First-principles data

We ran DFT (PBEsol) on triclinic InGa3Al2P3Sb2As (space group P1) and found that its enthalpy of mixing ΔH_mix from the R3 end members In4Al2P3Sb2As and Ga4Al2P3Sb2As is 13.01 meV/atom.